| Formula | Symmetry | Functional | Cell volume per atom [Å³ per atom] |
|---|---|---|---|
| Ni1 S6 Sb2 Sn1 | P2₁/c | r2SCAN+rVV10 | 21.8 |
| Cu3Al20Sb21 | P3 | HSEsol | 27.6 |
| Ba3 In1 Sb4 Y1 | Pnma | HSE06 hybrid DFT | 38.1 |
| In2Ge2S3 | P3m1 | r2SCAN+rVV10 | 23.6 |